Q: What does RPBE//rev-vdW-DF2 give for the reaction SiCl3CH3* → CH3* + SiCl3* on Si-terminated C54-TiSi2(111)?
A: The apparent activation barrier, referenced to the gas-phase reactant is 2.58 eV.

Task: estimate the rev-vdW-DF2 result for the reaction SiCl2* → SiCl* + Cl* on Ni/Si-terminated NiSi(111) precovered with 3.5 Cl per nm² (1.16 nm² surface supercell) (remark: this method missed its lab check on clean surfaces' barriers; the saddle has no imaginary mode on a rigid slab; the surface itself rearranges; the layer rearranges into a higher form than its reference, and a lower one may exist; any barrier to entering the layer is left out).
Answer: apparent activation barrier, referenced to the gas-phase reactant -1.46 eV

Q: What does RPBE//rev-vdW-DF2 give for detachment of acac from SiH3 in SiH3OC(CH3)(CHC(CH3)(O))* on Ir(211), with both fragments remaining adsorbed (acac: acetylacetonate) (remark: the path may rise further; the barrier may be far too high, as the path may not begin at the reactant's lowest pose; it probably has a faster way to split; only an estimate, as no saddle converged; a reactant or product has no intact minimum; further bonds break past the saddle)?
A: The apparent activation barrier, referenced to the gas-phase reactant is -0.69 eV.

Q: What does optB88-vdW//rev-vdW-DF2 give for the surface reaction MoOCl4_ad → MoOCl3_ad + Cl_ad on Si-terminated MoSi2(112) (tetragonal phase) in the presence of 12.1 coadsorbed O per nm² (1.24 nm² surface supercell) (remark: the same calculation in rev-vdW-DF2 missed its lab check on clean surfaces' barriers; the layer has a lower arrangement that the search missed; the surface itself rearranges; may include a further rebuilding of the surface; any barrier to entering the layer is left out; the top lies below the separated reactants or products)?
A: The apparent activation barrier, referenced to the gas-phase reactant is -1.95 eV.

Q: What does optB88-vdW//rev-vdW-DF2 give for the reaction MoO2Br2* → MoOBr2* + O* on Mo(110) precovered with 3.6 C2H5 per nm² (1.12 nm² cell) (remark: the same calculation in rev-vdW-DF2 missed its lab check on clean surfaces' barriers; the layer rearranges into a higher form than its reference, and a lower one may exist)?
A: The apparent activation barrier, referenced to the gas-phase reactant is -4.79 eV and the E_TS(covered) − E_TS(clean), both relative to the gas phase is 0.24 eV.

Task: estimate the RPBE//rev-vdW-DF2 result for the reaction Ru(EtCp)2* → Ru(cyclo[C(CHCH3)CHCHCHCH])(EtCp)* + H* on Ru(0001) precovered with 7.5 NH per nm² (1.59 nm² cell) (remark: any barrier to entering the layer is left out).
Answer: apparent activation barrier, referenced to the gas-phase reactant 2.42 eV

Task: estimate the optB88-vdW//rev-vdW-DF2 result for Si3H8(a) → SiH3SiH2(a) + SiH3(a), CoSi2(110), Co/Si termination (remark: the same calculation in rev-vdW-DF2 missed its lab check; a lower path, on which other bonds change too, may exist; it probably has a faster way to split; only an estimate, as no saddle converged; a reactant or product has no intact minimum).
Answer: apparent activation barrier, referenced to the gas-phase reactant -0.37 eV

Q: What does r2SCAN+rVV10//rev-vdW-DF2 give for the elementary step Al(N(CH3)2)2(C5H5)* → Al(N(CH3)2)2* + C5H5* over CoAl(110) with mixed Al/Co termination (remark: the same calculation in rev-vdW-DF2 missed its lab check; the energy of spin polarization is rev-vdW-DF2's; the slab's lower magnetic state isn't used)?
A: The apparent activation barrier, referenced to the gas-phase reactant is -3.42 eV.